First-principles data

HSE06 gives KCaH3 (space group Pnma, No. 62) a calculated band gap of 4.54 eV.
r²SCAN predicts that RbTaB2O6 (space group Cm) has a calculated band gap of 4.14 eV.
HSE06 predicts that LiBF4 (space group I41/amd, No. 141) has a calculated band gap of 11.74 eV.
HSE06 predicts that DyCuIn2Te3 (space group R3m) (remark: 4f levels left out) has a calculated band gap of 0.00 eV.
HSE06 gives RbTaOCl4 (space group P2/c) a calculated band gap of 4.21 eV.
HSE06 predicts that CdCrO4 (space group Cmcm) has a calculated band gap of 3.54 eV.
DD-r²SCANH with spin-orbit coupling predicts that LaScS3 (space group Cmcm, No. 63) has a calculated band gap of 1.51 eV.
HSE06 gives K2ZnGeS4 (space group P42/nnm) a calculated band gap of 2.51 eV.
HSE06 gives Sr2ZrTiO6 (space group P21/c) a calculated band gap of 4.26 eV.
G0W0 with spin-orbit coupling predicts that KBaInI4 (space group I212121, No. 24) has a calculated band gap of 4.38 eV.
GGA-PBE predicts that NaGa2 (space group P6/mmm) has a calculated band gap of 0.00 eV.
HSE06 gives Ca2SbH (space group Cmcm, No. 63) a calculated band gap of 1.50 eV.
HSE06 gives Ba3In2O5Cl2 (space group I213, No. 199) a calculated band gap of 4.26 eV.
G0W0 with spin-orbit coupling predicts that CsPbF3 (space group R3c, No. 161) has a calculated band gap of 5.30 eV.
HSE06 predicts that Cu2WSe4 (space group Pma2) has a calculated band gap of 1.60 eV.
GGA-PBE gives Ti2FeP2 (space group I-42d) a calculated band gap of 0.00 eV.
r²SCAN gives ScRh2H3 (space group Imm2, No. 44) a calculated band gap of 0.00 eV.
r²SCAN gives TcP3 (space group Pnma, No. 62) a calculated band gap of 0.51 eV.
HSE06 gives NaGeNS (space group Pmn21, No. 31) a calculated band gap of 1.61 eV.
HSE06 gives lithium niobate-type ZnGeO3 a calculated band gap of 3.72 eV.
DD-r²SCANH with spin-orbit coupling gives Sr2PH (space group R-3m) a calculated band gap of 2.51 eV.
r²SCAN+rVV10 predicts that Ba4CaO5 (space group I4) has a calculated band gap of 2.60 eV.
DD-r²SCANH with spin-orbit coupling gives RbBrO3 (space group R3m, No. 160) a calculated band gap of 7.29 eV.
r²SCAN predicts that CsBiO2 (space group P4mm, No. 99) has a calculated band gap of 1.11 eV.